According to RPBE-D3//r2SCAN+rVV10, atomic fluorine on hydrogen-terminated germanium (100) (2×1) with one hydrogen per dimer atom (coverage 0.78 per nm²) (remark: not checked against measurements; a bond of the surface opens) has an adsorption energy (negative if bound) of -3.12 eV and an adsorption energy (against half a free F2 molecule) of -2.14 eV. At the r2SCAN+rVV10 level, the reaction N-H* + N-Hf(NEtMe)3* → (N)2Hf(NEtMe)2* + HNEtMe (later ligand exchange; following N-H* + Hf(NEtMe)4 → N-Hf(NEtMe)3* + HNEtMe; the grafted Hf is bonded to one NH and one NH2 of the surface) on β-Si3N4(0001) with 6.0 NH2 and 6.0 NH per nm² (1.50 nm² cell) (remark: this method missed its lab check on barriers) shows an activation barrier of 0.63 eV and a reverse barrier (from the adsorbed products) of 0.65 eV. According to HSE06 on r2SCAN geometries, a Ga atom (neighbours O at 1.86, 1.87, 1.96 and 2.23 Å; nearest metal Zn at 2.87 Å; 1.9 Å from the defect) with the most spin in its sphere at an O vacancy (charge +1; the missing O was bonded to 2 Ga and 1 Zn; nearest metals Zn at 1.8 Å, Ga at 1.9 Å, Ga at 2.3 Å, Zn at 2.8 Å and Ga at 3.4 Å) in amorphous Ga-Zn oxide (Ga:Zn = 1:2) (remark: a learned potential made the glass; it may ionize in a larger cell; this form is never the stable one in HSE06) has a net s spin on the atom (in its PAW sphere) of 0.079 electrons, a net p spin on the atom (in its PAW sphere) of 0.075 electrons and a net d spin on the atom (in its PAW sphere) of 0.017 electrons. At the r2SCAN+rVV10 level, V_O at the 180° (100) domain wall in orthorhombic Pca2_1 HfO<sub>2</sub> (with the tetragonal pattern kept and the polar layers in register, charge 0, defect at (0.25, 0.25, 0.25) of the non-polar parent's cell, 4-fold O site, one defect per 51 Å² of wall, wall moving with oxygen staying in its cation tetrahedron) (remark: not checked against measurements; the fixed cell favours places midway through a step; depends on the cell's width) shows a barrier for the wall to step through the defect (easier direction) of 0.271 eV, a barrier for the wall to step through the defect (harder direction) of 0.308 eV, a highest overall climb for the wall to pass the defect (easier direction) of 0.360 eV and a highest overall climb for the wall to pass the defect (harder direction) of 0.408 eV. According to PBEsol, the Os<sub>2</sub>Al<sub>3</sub>-type Ru<sub>2</sub>Al<sub>3</sub>(110)–Cl–Os<sub>2</sub>Al<sub>3</sub>-type Ru<sub>2</sub>Al<sub>3</sub>(110) junction with 8 Cl atoms per nm² (listed from the bottom up, close-packed rows parallel) (remark: the same calculation in r2SCAN missed its lab check; an idealized interface) has a work of separation (at the weakest cut) of 0.30 J/m². According to r2SCAN+rVV10//rev-vdW-DF2, the dissociation of adsorbed CH<sub>2</sub>CHCH into adsorbed CHCHCH and H on the Ni/Si-terminated NiSi(111) surface (remark: the same calculation in rev-vdW-DF2 missed its lab check) has an activation barrier from the adsorbed reactant of 0.89 eV. According to rev-vdW-DF2//r2SCAN+rVV10, the reaction Mo(PhEt)2 → C16H19Mo* + H* (by C-H scission; Mo(PhEt)2 = bis(ethylbenzene)molybdenum) at a full inhibitor layer of butanethiol (bound by BuSH → C4H9* + S* + ½ H2; 2.7 per nm²) on bare (110) face of tungsten (1.48 nm² cell) (remark: not checked against measurements; an unconfirmed saddle; the inhibitors move aside, over an unknown barrier) has an activation barrier (from the adsorbed state) of 1.49 eV. According to rev-vdW-DF2 with spin-orbit coupling, a parallel bilayer of WS2 on MoS2 in AbA CaC stacking (sites lettered from the bottom, anions in capitals, strained to a common lattice) (remark: not checked against measurements) has a valence band maximum relative to the vacuum above (at Γ) of -5.575 eV, a share of the valence band maximum on layer 1 from the bottom of 45 %, a share of the valence band maximum on layer 2 from the bottom of 55 %, a conduction band minimum relative to the vacuum above (at K) of -4.339 eV, a share of the conduction band minimum on layer 1 from the bottom of 100 % and a share of the conduction band minimum on layer 2 from the bottom of 0.00 %.